Computed values

1. the intermediate in the aqueous cleavage of the Si-O bond of Si((CH2)3NH2)(OH)2-OSiH3 (a cluster model of a low-k film or a silane's monolayer) by OH⁻, 3 further explicit waters, etchant at 1 mol/L, associative path; at this point: adduct: B3LYP-D4/C-PCM Si–O distance to the leaving group 1.788 angstrom
2. gas-phase reaction Si(CH3)2(N(CH3)2)2 + SiF(OH)(OSiH3)2 → Si(CH3)2(N(CH3)2)(OSiF(OSiH3)2) + HN(CH3)2, second reactant: a molecular model of a silanol beside a fluoride; surface modeled: silica: ωB97X-D3(BJ) Si-O distance (new bond, first product) 1.66 angstrom, Si–O Mayer bond order in the first product (new bond) 1.05, Hirshfeld charge of the reaction-site Si atom in the first product 0.47 e, r_H–N (new bond in product 2) 1.01 angstrom, H-N Mayer BO (bond formed, product 2) 0.98
3. initial intermediate in aqueous-phase Si–O bond breaking by H₂SO₄ in the SiF₃–OSi(OH)₃ cluster model of SiO₂, 3 further explicit waters, etchant at 1 mol/L, its parts already together, associative path; at this point: adduct: B3LYP-D4/C-PCM Si–O distance to the leaving group 1.631 angstrom
4. the third transition state in the aqueous cleavage of the Si-O bond of Si(OH)2F-OSiH3 (a cluster model of SiO2) by acid hydrolysis with H3O⁺, 6 further explicit waters, etchant at 1 mol/L, associative path; at this point: 2 H transfers: B3LYP-D4/C-PCM Si–O distance to the leaving group 1.852 angstrom, magnitude of the imaginary wavenumber 602 cm⁻¹
5. first saddle point along the reaction coordinate for Si–O cleavage by H₂PO₄⁻ in water (SiO₂ modeled as a Si(OSiH₃)₃-OH cluster), 3 further explicit waters, etchant at 1 mol/L, associative path; at this point: Si-O forms: B3LYP-D4/C-PCM Si–O distance to the leaving group 1.660 angstrom, magnitude of the imaginary wavenumber 97 cm⁻¹, forming Si–O bond distance 2.170 angstrom, entering group–reaction centre–leaving group angle 83 °
6. Si-O scission intermediate (SiO₂ model cluster: Si(OSiH₃)(OH)F-OSiH₃, etchant: F⁻, solvent: water), 3 further explicit waters, etchant at 1 mol/L, associative path; at this point: adduct: B3LYP-D4/C-PCM Si–O distance to the leaving group 1.679 angstrom
7. the intermediate in the aqueous cleavage of the Si-O bond of Si(OH)3-OTi(OH)3 (a cluster model of a silicate of Ti) by OH⁻, 3 further explicit waters, etchant at 1 mol/L, associative path; at this point: adduct: B3LYP-D4/C-PCM Si–O distance to the leaving group 1.773 angstrom
8. the third transition state in the aqueous cleavage of the Si-O bond of Si(OH)2F-OSi(OH)3 (a cluster model of SiO2) by NH2OH (by its O), 3 further explicit waters, etchant at 1 mol/L, associative path; at this point: Si-O breaks: B3LYP-D4/C-PCM Si–O distance to the leaving group 2.229 angstrom, magnitude of the imaginary wavenumber 126 cm⁻¹
9. second intermediate in the aqueous cleavage of the Si-O bond of SiF2-O in the ring SiF2O(SiH2O)4 (a cluster model of SiO2) by water, 3 further explicit waters, in pure water, associative path; at this point: adduct: B3LYP-D4/C-PCM Si–O distance to the leaving group 1.697 angstrom
10. the second intermediate in the aqueous cleavage of the Si-O bond of Si(OH)3-OSiH3 (a cluster model of SiO2) by HF with H3PO4, 3 further explicit waters, etchant at 1 mol/L, its parts already together, associative path; at this point: adduct: B3LYP-D4/C-PCM Si–O distance to the leaving group 1.909 angstrom, new-bond length d(Si–F) 1.686 angstrom, angle between the newly formed bond and the leaving-group bond 177 °
11. fourth transition state in the aqueous cleavage of the Si-O bond of Si(OSiH3)F2-OSiH3 (a cluster model of SiO2) by H2PO4⁻, 3 further explicit waters, etchant at 1 mol/L, associative path; at this point: H transfer: B3LYP-D4/C-PCM Si–O distance to the leaving group 1.899 angstrom, magnitude of the imaginary wavenumber 709 cm⁻¹
12. second intermediate in the aqueous cleavage of the Si-O bond of Si(OH)2F-OSiH3 (a cluster model of SiO2) by water (helped by H2PO4⁻), 3 further explicit waters, etchant at 1 mol/L, associative path; at this point: adduct: B3LYP-D4/C-PCM Si–O distance to the leaving group 1.783 angstrom
13. gas-phase protolysis Si(CH3)3(N(CH3)2) + HCOOH → Si(CH3)2(N(CH3)2)(OCHO) + CH4: ωB97X-D3(BJ) Si-O distance (new bond, first product) 1.72 angstrom, Si–O Mayer bond order in the first product (new bond) 0.99, Hirshfeld charge q(Si) in the first product 0.46 e, r_H–C (new bond in product 2) 1.10 angstrom, H-C Mayer BO (bond formed, product 2) 1.00
14. first intermediate in the aqueous cleavage of the Si-O bond of SiF3-OSi(CH3)3 (a cluster model of a silylated oxide or low-k film) by water (helped by H3PO4), 3 further explicit waters, etchant at 1 mol/L, associative path; at this point: adduct: B3LYP-D4/C-PCM Si–O distance to the leaving group 1.624 angstrom
15. first transition state in the aqueous cleavage of the Si-O bond of Si(OSiH3)2(CH3)-OSiH3 (a cluster model of a low-k organosilicate) by NH2OH (by its O), 3 further explicit waters, etchant at 1 mol/L, associative path; at this point: Si-O forms: B3LYP-D4/C-PCM Si–O distance to the leaving group 1.691 angstrom, magnitude of the imaginary wavenumber 98 cm⁻¹, forming Si–O bond distance 2.357 angstrom, entering group–reaction centre–leaving group angle 176 °
16. intermediate in the aqueous cleavage of the Si-O bond of Si(OH)-O at a bridgehead of the cage Si(OSiH2O)3SiH (a cluster model of SiO2) by HF with H3O⁺, 3 further explicit waters, etchant at 1 mol/L, its parts already together, associative path; at this point: adduct: B3LYP-D4/C-PCM Si–O distance to the leaving group 1.801 angstrom, new-bond length d(Si–F) 1.705 angstrom, angle between the newly formed bond and the leaving-group bond 174 °
17. the fourth intermediate in the aqueous cleavage of the Si-O bond of Si(OSiH3)2(NH2)-OSiH3 (a cluster model of silicon oxynitride) by HF, 3 further explicit waters, etchant at 1 mol/L, associative path; at this point: adduct: B3LYP-D4/C-PCM Si–O distance to the leaving group 1.960 angstrom, new-bond length d(Si–F) 1.690 angstrom, angle between the newly formed bond and the leaving-group bond 85 °
18. Si(NH₂)₃–OSiH₃ in aqueous solution, reactant state, dash marks the bond to be attacked: B3LYP-D4/C-PCM Si–O distance to the leaving group 1.659 angstrom
19. the first intermediate in the aqueous cleavage of the Si-O bond of Si(OSiH3)2(OH)-OH (a cluster model of SiO2) by H3PO4, 3 further explicit waters, etchant at 1 mol/L, associative path; at this point: adduct: B3LYP-D4/C-PCM Si–O distance to the leaving group 1.697 angstrom
20. reactant complex of the gas-phase reaction CH3C(O)OH + SiCl(OSiH3)3 → HCl + Si(OSiH3)3(OC(O)(CH3)), singlet; second reactant: a molecular model of a chloride; surface modeled: silica: ωB97X-D3(BJ) r_Si–O (bond formed during the reaction) 3.15 angstrom, MBO(Si–O) for the bond formed during the reaction 0.04
21. the second intermediate in the aqueous cleavage of the Si-O bond of Si(OSiH3)3-OH (a cluster model of SiO2) by HF, 3 further explicit waters, etchant at 1 mol/L, associative path; at this point: adduct: B3LYP-D4/C-PCM Si–O distance to the leaving group 1.882 angstrom, new-bond length d(Si–F) 1.724 angstrom, angle between the newly formed bond and the leaving-group bond 178 °
22. first intermediate in the aqueous cleavage of the Si-O bond of SiF3-OSO2OH (a cluster model of SiO2 in sulfuric acid) by acid hydrolysis with H3O⁺, 3 further explicit waters, etchant at 1 mol/L, associative path; at this point: adduct: B3LYP-D4/C-PCM Si–O distance to the leaving group 1.653 angstrom